Simulation summary

Q: What does PBEsol ΔSCF on r2SCAN geometries give for the Ga_i defect in monoclinic indium gallium zinc oxide (InGaZnO4) in P2/m, No. 10 (Ga and Zn ordered in rows, charge +1, on the In site with 6 O at 2.15 to 2.21 Å, atom: O with 2 Ga at 2.01 Å, 1 In at 2.10 Å and 2 Zn at 2.20 to 2.45 Å, 2.1 Å from the defect) (remark: such values missed their lab check; metastable, as the same atoms form a lower defect)?
A: The O 1s BE shift referenced to the same crystallographic site in the pristine host is 0.72 eV and the O 1s XPS chemical shift vs. the mean of all oxygen sites in the defect-free crystal is 0.99 eV.

Task: estimate the PBE0-D3(BJ) result for the gas-phase reaction BeH2 → BeH + H.
Answer: initial-state Be-H bond length for the ligand that is lost 1.338 Å, sum of Wiberg-Mayer bond orders to the leaving ligand 0.53, relaxed force constant of the cleaved bond, before cleavage 241 N/m, QTAIM charge of the leaving ligand in the reactant -0.84 e and unrelaxed electronic dissociation energy 386 kJ mol⁻¹